DFT results

GGA-PBE predicts that CaMg2Sb2 (P-3m1) (+2.4% biaxial strain in the (10-10) plane) has a computed band gap of 0.71 eV.